{"formula": "non-crystalline InGaZnO4", "case": "O atom (of a hydroxyl; neighbours Zn at 1.95 Å (which has 4 O), In at 2.11 Å (6 O), In at 2.41 Å (6 O); H at 0.979 Å; 0.98 Å from the defect) at interstitial H (charge +1; as a hydroxyl; nearest metals Zn at 2.3 Å, Zn at 2.5 Å, In at 2.5 Å, In at 2.6 Å and In at 2.8 Å)", "xc": "r²SCAN with a full core hole", "remark": "such values missed their lab check; a learned potential made the glass", "shift of the onset of the O K-edge absorption (relative to the same atom without the defect) [eV]": 1.94, "shift of the centroid of the O K-edge absorption (relative to the same atom without the defect) [eV]": 0.95}
{"formula": "zincblende AlP", "sg": "F-43m", "case": "C substituting for P, -1 charge state, 1 × 10²⁰ defects per cm³, excluding phonon scattering by free carriers", "xc": "HSE06 (partly with r²SCAN force constants) + T-matrix and Boltzmann transport", "remark": "the same calculation in r2SCAN missed its lab check on dopants that give free carriers; the defect's scattering is probably a little low", "lattice thermal conductivity at 300 K (with only the defect's force-constant change) [W/(m K)]": 76.7}
{"formula": "a-SiO2 with an OH site density of 4.1 sites/nm²", "case": "reaction O-H* + MoCl5 → O-MoCl4* + HCl at a full inhibitor layer of HCOOH (bound by HCOOH + OH* → CHO2* + H2O; 4.1 per nm²), less one molecule per cell,, A = 1.45 nm², P = 10 Pa", "xc": "transition-state theory on r²SCAN+rVV10", "remark": "not checked against measurements; one patch of a glass that a learned potential made; the slab has a lower form; with estimated vibrations", "log10 of the prefactor of the reaction from the adsorbed state in s⁻¹ (400 °C)": 13.2, "log10 of the rate constant of the reaction from the adsorbed state in s⁻¹ (400 °C)": 0.5}
{"formula": "amorphous 2:2:1 indium-gallium-zinc oxide", "case": "Zn atom (neighbours O at 1.88, 1.93, 1.95 and 2.12 Å; nearest metal Zn at 2.90 Å), defect-free, melt-quenched sample 2", "xc": "LAK ΔSCF on r²SCAN geometries", "remark": "not checked against measurements; a learned potential made the glass", "core-level Zn 2p binding-energy shift (relative to its element's mean in the defect-free film) [eV]": -0.28}
{"formula": "RhTe", "sg": "P63/mmc", "case": "r2SCAN structure", "xc": "LAK + Boltzmann transport with a constant mean free path", "remark": "not checked against measurements", "transverse orbital magnetoresistance Δρ/ρ (averaged over three axes, with field times mean free path at 100 T nm) [%]": 1.5, "transverse orbital magnetoresistance Δρ/ρ (averaged over three axes, with field times mean free path at 1000 T nm) [%]": 35, "longitudinal orbital magnetoresistance Δρ/ρ (averaged over three axes, with field times mean free path at 100 T nm) [%]": 0.66, "longitudinal orbital magnetoresistance Δρ/ρ (averaged over three axes, with field times mean free path at 1000 T nm) [%]": 13}
{"formula": "elementary step *CH3NH → *CH3N + *H on the Ni/Si-terminated (010) facet of NiSi in the cell setting with b < a < c", "xc": "harmonic transition-state theory on optB88-vdW//rev-vdW-DF2", "remark": "the same calculation in rev-vdW-DF2 missed its lab check on barriers", "log10 of the forward rate constant in s⁻¹ (200 °C)": 4.0, "log10 of the forward rate constant in s⁻¹ (300 °C)": 5.7, "log10 of the forward rate constant in s⁻¹ (400 °C)": 6.9, "log10 of the backward rate constant in s⁻¹ (300 °C, per site at unit coverages)": 1.9}
{"formula": "Si", "case": "C at a substitutional site adjacent to Au at a substitutional site, charge 0, spin 1/2, about Cs symmetry, nucleus: Si with 4 Si at 2.35 to 2.38 Å, 5.86 Å from the atom with the most spin, mean of 2 alike", "xc": "r²SCAN on HSE06 geometries", "remark": "the isotropic part lacks core polarization", "isotropic ²⁹Si hyperfine coupling a [MHz]": -21.8, "axial ²⁹Si hyperfine coupling b (A∥ = a + 2b) [MHz]": -3.95}
{"formula": "hydrogenated amorphous silicon carbonitride (SiCN:H) with 39% H (modelled as Si36N22C28H54)", "case": "reaction Si-H + HF → Si-F + H2 of one molecule with one Si-H bond, at one 1.49 Å bond picked as typical, with the attacked Si bonded to 1 H and 3 C, and the leaving H to 1 Si", "xc": "r²SCAN+rVV10", "remark": "the glass is a bond-switching model", "calculated gap of the cell at Γ (before the molecule comes) [eV]": 3.89, "calculated gap of the cell at Γ (with the molecule beside it, before it reacts) [eV]": 3.91, "calculated gap of the cell at Γ (at the transition state) [eV]": 3.62, "calculated gap of the cell at Γ (in the product) [eV]": 3.94}
{"formula": "glassy TiO2", "case": "one Ne atom, in the ring of 7 Ti and 7 O forming one cell's limiting constriction, whose centre lies 1.62 Å from the nearest atom of the undistorted network, shortest contact 2.18 Å for Ne···O", "xc": "rev-vdW-DF2 on r²SCAN+rVV10 geometries", "remark": "not checked against measurements; a learned potential made the glass; bonds of the glass change; the barrier is only a lower bound for its path", "barrier to permeation (highest point of the easiest path through the glass, relative to the free gas) [eV]": 2.10, "barrier to diffusion (highest point of the easiest path through the glass, relative to the lowest site) [eV]": 1.75}
{"formula": "the gas-phase dissociative ionization e⁻ + InMe3(SMe2) → InMe3 + Me2S⁺ + 2 e⁻", "xc": "PBE0-D3(BJ)//ωB97X-D3(BJ)", "remark": "not checked against measurements", "thermochemical threshold energy at 0 K [eV]": 9.01}
{"formula": "CCHCHCHCO adsorbed on Rh(111)", "xc": "optB88-vdW//rev-vdW-DF2", "remark": "the same calculation in rev-vdW-DF2 missed its lab check", "formation energy (against CH4(g), H2O(g) and H2(g)) [eV]": 5.11}
{"formula": "c-BP", "case": "Ta at an interstitial site, Δμi = 0 for all elements, relative to the elemental phases", "xc": "r²SCAN with HSE06 band edges", "remark": "a lower state may be missing; not checked against measurements", "formation energy with Fermi level in mid gap [eV]": 6.91, "most stable charge with Fermi level in mid gap [e]": 1}